compound  symmetry  case  functional  remark  ρ_film (5 nm, 295 K) [μΩ·cm]  ρ_film (10 nm, 295 K) [μΩ·cm]  ρ_film (20 nm, 295 K) [μΩ·cm]
Ta3B4  Immm  single-crystalline, (011) top surface, in-plane current with I ⟂ [100], specularity parameter p = 0 at all surfaces  r2SCAN + a Boltzmann size-effect model  not checked against measurements; its bulk resistivity comes from a calculation that missed its lab check  23.4  17.4  14.2